Calculated properties

As1 Mg1 Pd2, (001) slab, ~8 Å thick, indexed on the ordered crystal's axes, outermost Mg replaced by Zn
functional: HSE12s
calculated band gap: 0.00 eV

Pt1 Sn2 (1 0 0) (space group P21/c), slab thickness = 12.1 Å
functional: HSE06
calculated band gap: 0.00 eV

Ag2 Ba1 S2 Si1 Te2 (1 0 0) (space group C2), slab thickness = 14.2 Å
functional: r²SCAN
remark: doubtful: the cells may differ in a second way, such as a distortion that only some of them made, so their differences needn't come from the stated change
calculated band gap: 1.55 eV

Pd6AuZn2 (space group Fmmm), (001) surface, 12.0 Å film
functional: HSE06
calculated band gap: 0.00 eV

Al3 Fe3 Mn2 (0 1 0) (space group Immm), slab thickness = 7.9 Å
functional: HSE06
calculated band gap: 0.00 eV

La1 Li1 Sn2 (0 0 1) (space group Cmcm), slab thickness = 11.3 Å
functional: HSE03
calculated band gap: 0.00 eV

As1 Ba2 Ga1 Sn1 (space group P21/m)
functional: HSE12s+SOC
calculated band gap: 0.20 eV

indium monobismuthide, (010) slab, ~8 Å thick, indexed on the ordered crystal's axes, outermost In replaced by Tl
functional: HSE06
calculated band gap: 0.00 eV